compound, symmetry, system, method, remark, result
Ir2PtPdSi4, Pm, "(001) biaxial strain, ε∥ = -3.6%, ε⊥ = 0", PET-MAD-S 1.6 (machine-learned potential), -, "energy relative to the unstrained cell 55.77 meV/atom; mean in-plane stress, positive in tension -18.75 GPa"
LaBrCl2, Pm, uniaxially strained by -1.5% along [100], DFT-PBE, -, "energy relative to the unstrained cell 0.605 meV/atom; uniaxial stress, positive in tension -0.449 GPa"
La2AlGaO6, R-3, -, DFT-PBE, -, theoretical band gap 4.35 eV
Ni3Ag3Sn2, Pm, +2.4% (001) biaxial strain, DFT-PBEsol, -, density of states within about 0.2 eV of the Fermi level 0.493 states/eV per atom
Ni8PI, P-4, keeping the Pd8PI lattice, DFT-r2SCAN, -, density of states within about 0.2 eV of the Fermi level 0.947 states/eV per atom; spin polarisation near the Fermi level -75.38 %; largest spin moment on one atom 0.704 μB
MgAl7, R-3m, -, PET-MAD-S 1.6 (machine-learned potential), -, bulk modulus 77 GPa
CoAgCu2Al6, P3m1, -1.6% uniaxial strain along [0001], SevenNet-l3i5 (machine-learned potential), -, "energy relative to the unstrained cell 1.287 meV/atom; uniaxial stress, positive in tension -1.726 GPa"
Li2BiNbO6, R-3, +1% (0001) biaxial strain, PW91, -, volume 11.7 Å³/atom
Pb2HfNbO6, P4/mmm, -, r2SCAN+rVV10, -, density of states within about 0.2 eV of the Fermi level 0.387 states/eV per atom
In2PAs, P-4m2, +2% biaxial strain in the (100) plane, DFT (LDA), -, volume 26.8 Å³/atom
CaTiCo10, P6/mmm, -1.5% (0001) biaxial strain, DFT-PBE, doubtful, "density of states within about 0.4 eV of the Fermi level 1.359 states/eV per atom; spin polarisation near the Fermi level -65.86 %; largest spin moment on one atom 1.582 μB; energy relative to the unstrained cell 5.022 meV/atom; mean in-plane stress, positive in tension -4.335 GPa"
Co3Bi2Te2, C2/m, -, WC, -, volume 21.4 Å³/atom
GeSe, -, "nanosheet, -1% in-plane uniaxial strain perpendicular to the shortest lattice vector", DFT (LDA), -, electron affinity 3.64 eV
LiZnSb, P6_3mc, uniaxially strained by +1.2% along [010], PET-OMat-S (machine-learned potential), -, "energy relative to the unstrained cell 0.496 meV/atom; uniaxial stress, positive in tension 0.646 GPa"
ZnCdGeSiO6, R3, uniaxially strained by +1% along [0001], DFT-PBEsol, doubtful, hole mass (harmonic mean over directions) 2.208 m_e
Ca3LaSi8, P-4m2, -, revTPSS, -, density of states within about 0.4 eV of the Fermi level 0.306 states/eV per atom